Calculated properties

Within PBE+U, orthorhombic KVF5 (Pmc21) is found to have an a-axis length of 5.729 Å, a cell length b of 7.691 Å and a c-axis lattice parameter of 10.10 Å.

Ni3Fe (R-3m) was studied in DFT-PBE, where its a-axis length equals 2.502 Å, its c-axis lattice parameter equals 24.58 Å, its density equals 8.668 g/cm3, its average nearest-neighbor distance equals 2.502 Å and its d_min(Ni–any atom) equals 2.502 Å.